Q: What does r²SCAN+rVV10 give for the band of the O-H stretch of OH bonded to two Al (the lower in wavenumber of 2 such; 2 modes per cell) at the reacting site before the step O-H* + Hf(MeCp)2Me(OMe) → O-Hf(MeCp)2(OMe)* + CH4 on hydroxyl-terminated α-Al2O3(0001) (15.3 μ-OH/nm²) (cell covering 1.4 square nanometres) (remark: such values missed their lab check in r2SCAN+rVV10)?
A: The harmonic vibrational frequency (intensity-weighted average) is 3806 cm⁻¹, the band position with Morse anharmonic correction is 3619 cm⁻¹ and the harmonic frequency ω of the deuterated analog (D for H) is 2769 cm⁻¹.

Task: estimate the r²SCAN result for ZnO (P63mc) with Mo on 2.78% of the Zn sites (1.2×10²¹ cm⁻³) (periodic array of neutral dopants, at the undoped r2SCAN lattice, site symmetry 3m, no spin-orbit coupling) (remark: not checked against measurements).
Answer: mean energy of the third-lowest minority-spin Mo d level in the conduction band (above the valence band edge) 3.94 eV, bottom of the third-lowest minority-spin Mo d level in the conduction band (above the valence band edge) 3.71 eV, top of the third-lowest minority-spin Mo d level in the conduction band (above the valence band edge) 4.27 eV, filling of the third-lowest minority-spin Mo d level in the conduction band 0.0 % and share on Mo of the third-lowest minority-spin Mo d level in the conduction band 55 %

Task: estimate the HSEsol result for a zinc–tin defect pair (Zn(Ga)–Sn(Ga)) in IGZO in P2/m, #10 (cation-ordered supercell, global-minimum configuration found per charge state) (remark: not checked against measurements).
Answer: trace of the relaxation volume tensor for q = +1, EF at the VBM 12.1 Å^3 and trace of the relaxation volume tensor for q = +1, EF at the CBM 15.8 Å^3

Q: What does ωB97X-D3(BJ) give for gaseous PbF2⁺ (doublet, cation of: lead difluoride)?
A: The harmonic normal-mode frequency no. 1 of 3 counted from the lowest is 87 cm⁻¹, the harmonic normal-mode frequency no. 2 of 3 counted from the lowest is 494 cm⁻¹ and the harmonic normal-mode frequency no. 3 of 3 counted from the lowest is 514 cm⁻¹.

Task: estimate the r²SCAN-D4//PBE0-D3(BJ) result for the gas-phase reaction Mg(acac)2(OH2) → Mg(acac)2 + H2O (acac: acetylacetonato) (remark: not checked against measurements).
Answer: reaction enthalpy for bond cleavage at 298 K 43.9 kJ/mol

Q: What does HSE06 on r²SCAN geometries give for an O atom (bonded to 2 In and 2 Ga; to 1 In and 2 Ga without the defect; 3.89 Å from the defect) at interstitial H (charge -1; as a hydroxyl; nearest metals In at 2.6 Å, Ga at 2.6 Å, Ga at 2.8 Å, In at 2.8 Å and In at 3.1 Å) in amorphous oxide with a metal composition of In:Ga:Zn = 10:1:1 (remark: such values missed their lab check; a learned potential made the glass; it may ionize in a larger cell; metals trap two of the electrons, and in HSE06 such forms are almost never as stable as charge +1; includes a lasting rearrangement of the glass)?
A: The ¹⁷O quadrupole coupling constant (C_Q) is 3.30 MHz.

Q: What does LAK give for Ca2Cu in Pnma (r2SCAN structure, axes b < a < c) (remark: without dispersion, so weakly bound layers or chains may lie too far apart)?
A: The ⟨vF⟩ is 5.08 ×10⁵ m/s.

Q: What does r²SCAN-D4//ωB97X-D3(BJ) give for the gas-phase silylation WOCl4 + SiHCl3 → WO(SiCl3)Cl3 + HCl (remark: not checked against measurements)?
A: The ΔHr(T = 298 K) is 82.5 kJ/mol.